DFT results

| compound | symmetry | case | method | remark | result |
|---|---|---|---|---|---|
| monoclinic Al3Co7 | C2/m | - | r2SCAN+DMFT at 600 K with a fixed double counting, paramagnetic, with an assumed rate for phonons | - | electrical resistivity at 600 K from dynamical mean-field theory 145 μΩ cm |
| tetragonal RhTc8 | I4/mmm | - | r2SCAN+DMFT at 600 K with a fixed double counting, paramagnetic, with an assumed rate for phonons | with mostly assumed scattering | electrical resistivity at 600 K from dynamical mean-field theory 11 μΩ cm; thermopower at 600 K from DMFT 2.9 μV K⁻¹ |
| trigonal Mn3Hf | P3m1 | - | r2SCAN+DMFT at 600 K with a fixed double counting, paramagnetic, with an assumed rate for phonons | - | electrical resistivity at 600 K from dynamical mean-field theory 122 μΩ cm; thermopower at 600 K from DMFT -6 μV K⁻¹ |
| monoclinic Ga2Fe5Si | C2/m | double counting: fixed, bands: r2scan, kelvin: 600 | r2SCAN+DMFT at 600 K with a fixed double counting, paramagnetic, with an assumed rate for phonons | - | electrical resistivity at 600 K from dynamical mean-field theory 118 μΩ cm; paramagnetic-state thermoelectric power at 600 K from dynamical mean-field theory 4 μV K⁻¹ |
| tetragonal RhAs2O6 | P42/mnm | - | r2SCAN+DMFT at 600 K, paramagnetic, with an assumed rate for phonons | with mostly assumed scattering | electrical resistivity at 600 K from dynamical mean-field theory 98 μΩ cm; thermopower at 600 K from DMFT -9.6 μV K⁻¹ |
| orthorhombic CoYGe | Pnma | - | r2SCAN+DMFT at 600 K with a fixed double counting, paramagnetic, with an assumed rate for phonons | with mostly assumed scattering | electrical resistivity at 600 K from dynamical mean-field theory 125 μΩ cm; paramagnetic-state thermoelectric power at 600 K from dynamical mean-field theory -6 μV K⁻¹ |
| orthorhombic Fe4Mn | Fmmm | - | r2SCAN+DMFT at 600 K with a fixed double counting, paramagnetic, with an assumed rate for phonons | - | electrical resistivity at 600 K from dynamical mean-field theory 73 μΩ cm; paramagnetic-state thermoelectric power at 600 K from dynamical mean-field theory 0.0 μV K⁻¹ |
| Nd2Mn3CuGe4 | P-4m2 | - | r2SCAN+DMFT at 600 K with a fixed double counting, paramagnetic, with an assumed rate for phonons | - | electrical resistivity at 600 K from dynamical mean-field theory 269 μΩ cm; thermopower at 600 K from DMFT 2.8 μV K⁻¹ |
| monoclinic FeMnGe2 | P21 | double counting: fixed, bands: r2scan, kelvin: 600 | r2SCAN+DMFT at 600 K with a fixed double counting, paramagnetic, with an assumed rate for phonons | - | electrical resistivity at 600 K from dynamical mean-field theory 237 μΩ cm |
| orthorhombic Co5Sc6 | Immm | - | r2SCAN+DMFT at 600 K with a fixed double counting, paramagnetic, with an assumed rate for phonons | with mostly assumed scattering | electrical resistivity at 600 K from dynamical mean-field theory 56 μΩ cm; thermopower at 600 K from DMFT -9.4 μV K⁻¹ |
| hexagonal MnNiGe | P63/mmc | - | r2SCAN+DMFT at 600 K with a fixed double counting, paramagnetic, with an assumed rate for phonons | - | electrical resistivity at 600 K from dynamical mean-field theory 199 μΩ cm; paramagnetic-state thermoelectric power at 600 K from dynamical mean-field theory 5 μV K⁻¹ |
| monoclinic Cr3Te4 | - | - | r2SCAN+DMFT at 600 K with a fixed double counting, paramagnetic, with an assumed rate for phonons | - | electrical resistivity at 600 K from dynamical mean-field theory 373 μΩ cm; thermopower at 600 K from DMFT -7.4 μV K⁻¹ |
| monoclinic Ga2Fe8Ge | C2/m | - | r2SCAN+DMFT at 600 K with a fixed double counting, paramagnetic, with an assumed rate for phonons | - | electrical resistivity at 600 K from dynamical mean-field theory 147 μΩ cm; paramagnetic-state thermoelectric power at 600 K from dynamical mean-field theory -4 μV K⁻¹ |
| L10 iron palladium | - | - | r2SCAN+DMFT at 600 K with a fixed double counting, paramagnetic, with an assumed rate for phonons | - | electrical resistivity at 600 K from dynamical mean-field theory 101 μΩ cm; thermopower at 600 K from DMFT -10.4 μV K⁻¹ |
| Fe5GaAl4 | P4/mmm | - | r2SCAN+DMFT at 600 K with a fixed double counting, paramagnetic, with an assumed rate for phonons | - | electrical resistivity at 600 K from dynamical mean-field theory 99 μΩ cm; thermopower at 600 K from DMFT -6.9 μV K⁻¹ |
| monoclinic MnCrSi2 | P21 | - | r2SCAN+DMFT at 600 K with a fixed double counting, paramagnetic, with an assumed rate for phonons | - | electrical resistivity at 600 K from dynamical mean-field theory 124 μΩ cm |
| cubic Co3W3N | Fd-3m | - | r2SCAN+DMFT at 600 K with a fixed double counting, paramagnetic, with an assumed rate for phonons | with mostly assumed scattering | electrical resistivity at 600 K from dynamical mean-field theory 66 μΩ cm; paramagnetic-state thermoelectric power at 600 K from dynamical mean-field theory -1 μV K⁻¹ |
| tetragonal Al4Fe8Er | I4/mmm | - | r2SCAN+DMFT at 600 K with a fixed double counting, paramagnetic, with an assumed rate for phonons | - | electrical resistivity at 600 K from dynamical mean-field theory 119 μΩ cm |
| orthorhombic Fe11WTb | Imm2 | - | r2SCAN+DMFT at 600 K with a fixed double counting, paramagnetic, with an assumed rate for phonons | - | electrical resistivity at 600 K from dynamical mean-field theory 90 μΩ cm |
| monoclinic IrLaO4 | P21/c | - | r2SCAN+DMFT at 600 K, paramagnetic, with an assumed rate for phonons | - | electrical resistivity at 600 K from dynamical mean-field theory 357 μΩ cm |
| rhombohedral Co9Mg2Ho | R-3m | - | r2SCAN+DMFT at 600 K with a fixed double counting, paramagnetic, with an assumed rate for phonons | - | electrical resistivity at 600 K from dynamical mean-field theory 74 μΩ cm |
| cubic Ga3Co4Ge | Im-3m | double counting: fixed, bands: r2scan, kelvin: 600 | r2SCAN+DMFT at 600 K with a fixed double counting, paramagnetic, with an assumed rate for phonons | with mostly assumed scattering | electrical resistivity at 600 K from dynamical mean-field theory 47.3 μΩ cm |
| InIrO4 | P2/c | double counting: following, bands: r2scan, kelvin: 600 | r2SCAN+DMFT at 600 K, paramagnetic, with an assumed rate for phonons | - | electrical resistivity at 600 K from dynamical mean-field theory 183 μΩ cm |
| tetragonal GaZnCo2 | I4/mmm | - | r2SCAN+DMFT at 600 K with a fixed double counting, paramagnetic, with an assumed rate for phonons | with mostly assumed scattering | electrical resistivity at 600 K from dynamical mean-field theory 32 μΩ cm |
| orthorhombic AlMn3V2 | Cmmm | - | r2SCAN+DMFT at 600 K with a fixed double counting, paramagnetic, with an assumed rate for phonons | with mostly assumed scattering | electrical resistivity at 600 K from dynamical mean-field theory 112 μΩ cm |
| hexagonal Sn4Mn6SmGe2 | P6/mmm | - | r2SCAN+DMFT at 600 K with a fixed double counting, paramagnetic, with an assumed rate for phonons | - | electrical resistivity at 600 K from dynamical mean-field theory 230 μΩ cm; thermopower at 600 K from DMFT -5 μV K⁻¹ |
| tetragonal Ga2CoMn | P4/mmm | - | r2SCAN+DMFT at 600 K with a fixed double counting, paramagnetic, with an assumed rate for phonons | - | electrical resistivity at 600 K from dynamical mean-field theory 157 μΩ cm; thermopower at 600 K from DMFT 3.7 μV K⁻¹ |
| Fe11Co5 | P4/mmm | - | r2SCAN+DMFT at 600 K with a fixed double counting, paramagnetic, with an assumed rate for phonons | - | electrical resistivity at 600 K from dynamical mean-field theory 72 μΩ cm; thermopower at 600 K from DMFT -1.4 μV K⁻¹ |
| rhombohedral GaCo8Fe4Si3 | R-3m | - | r2SCAN+DMFT at 600 K with a fixed double counting, paramagnetic, with an assumed rate for phonons | - | electrical resistivity at 600 K from dynamical mean-field theory 171 μΩ cm; thermopower at 600 K from DMFT -39.3 μV K⁻¹ |
| cubic OsMn | Pm-3m | double counting: fixed, bands: r2scan, kelvin: 600 | r2SCAN+DMFT at 600 K with a fixed double counting, paramagnetic, with an assumed rate for phonons | - | electrical resistivity at 600 K from dynamical mean-field theory 52.3 μΩ cm; paramagnetic-state thermoelectric power at 600 K from dynamical mean-field theory -3 μV K⁻¹ |
| Fe5Ge | P-3m1 | - | r2SCAN+DMFT at 600 K with a fixed double counting, paramagnetic, with an assumed rate for phonons | - | electrical resistivity at 600 K from dynamical mean-field theory 138 μΩ cm; paramagnetic-state thermoelectric power at 600 K from dynamical mean-field theory -1 μV K⁻¹ |
| orthorhombic Ga3MnMg2 | Cmcm | - | r2SCAN+DMFT at 600 K with a fixed double counting, paramagnetic, with an assumed rate for phonons | - | electrical resistivity at 600 K from dynamical mean-field theory 168 μΩ cm |